Simulation summary

GaAl₆P₃As₄ (P1̄, triclinic), neutral Ga-on-As antisite defect (Ga_As) (next to 4 Al and 2 Ga), 28-site supercell, all Δμ = 0 relative to the elemental phases / HSE06 (remark: doubtful: it includes the strain energy of another functional's geometry) / defect formation energy: 0.61 eV
NiPtO3 (R-3), (11-20) surface, 5.1 Å film / PBEsol (remark: not the ground state; doubtful) / specific surface energy: 1.15 J/m2
MgCdZn₂Te₄ (Amm2, orthorhombic), Ga incorporated on the Zn sublattice (Ga_Zn), 1-in-8 replacement / HSE06 / computed largest energy gap near the Fermi level: 1.379 eV / computed gap between the highest occupied and lowest unoccupied levels: 0.000 eV
MgY₂Au (P4/mmm, tetragonal) / PBEsol / bulk modulus K: 60 GPa
Mn2CrGeS6 (R3), neutral S vacancy (site 2 of 2), 30-atom cell / HSE06 / average DOS within approximately ±0.4 eV of the Fermi level: 0.192 states/eV per atom / spin polarization near EF: 42.34 % / cell spin magnetic moment: 32.37 μ_B / maximum site-projected spin moment: 4.104 μ_B
Rh₅Al, (101)-oriented film, parent-cubic {331} orientation, with a thickness of about 11 Å / HSEsol / computed band-gap energy: 0.00 eV
wurtzite-derived Zn₂PN₃, Sn incorporated on the P sublattice (Sn_P), 1-in-6 replacement / PBEsol / ΔE_sub: 4.74 eV
Ba₂Zr₃O₈ (C2/m, monoclinic) / r2SCAN+rVV10 (remark: doubtful) / hole eff. mass (directional harmonic avg.): 2.755 mₑ
SrSnHf₂O₆ (R3, rhombohedral), neutral O vacancy (V_O) (next to 2 Hf), 30 atoms/cell / HSE06 / computed largest energy gap near the Fermi level: 1.725 eV / computed gap between the highest occupied and lowest unoccupied levels: 1.725 eV
LaZn₃Al (I4mm, tetragonal) / SevenNet-l3i5 (machine-learned potential) / frequency of the lowest Γ-point optical mode (negative values denote imaginary frequencies): 48.71 cm⁻¹
Sc3GaAlN5 (Imm2), (010) surface, 4.4 Å film / HSE06 / ionization potential (IP): 4.47 eV
Ag₇Al (P4/mmm, tetragonal) / r2SCAN-L (remark: doubtful) / average DOS within approximately ±0.4 eV of the Fermi level: 0.299 states/eV per atom